Calculated properties

orthorhombic perovskite SrHfO$_3$ (space group Pnma), partner: Al(001)
functional: r2SCAN+rVV10
interfacial adhesion work W$_{adh}$ with Al(001) at the r²SCAN+rVV10 level: 1.28 J/m2
W$_{ad}$/W$_{coh}$ with Al(001) (r²SCAN+rVV10): 0.52

ZrTiAl6 (space group P4/mmm), partner: Al(001)
functional: r2SCAN+rVV10
interfacial adhesion work W$_{adh}$ with Al(001) at the r²SCAN+rVV10 level: 3.69 J/m2

La5P4Br (space group I4/m)
functional: r2SCAN+rVV10
interfacial adhesion work W$_{adh}$ with Al(001) at the r²SCAN+rVV10 level: 1.35 J/m2

ZrGa3 (space group I4/mmm), partner: Al(001)
functional: r2SCAN+rVV10
interfacial adhesion work W$_{adh}$ with Al(001) at the r²SCAN+rVV10 level: 3.26 J/m2

TaVC (space group P3m1), partner: Al(001)
functional: r2SCAN+rVV10
interfacial adhesion work W$_{adh}$ with Al(001) at the r²SCAN+rVV10 level: 3.46 J/m2
W$_{ad}$/W$_{coh}$ with Al(001) (r²SCAN+rVV10): 1.41